Calculated properties

According to GGA-PBEsol, a (110) film of GaAs (about 8 Å thick) has an ionization potential of 5.00 eV.
According to GGA-PBE, a neutral Mo vacancy defect in monoclinic ordered W0.5Mo0.5Si2 [C2/m, No. 12] (36-atom simulation cell, with respect to the elemental phases) (remark: doubtful: it includes the strain energy of another functional's geometry) has a defect formation energy of 3.63 eV.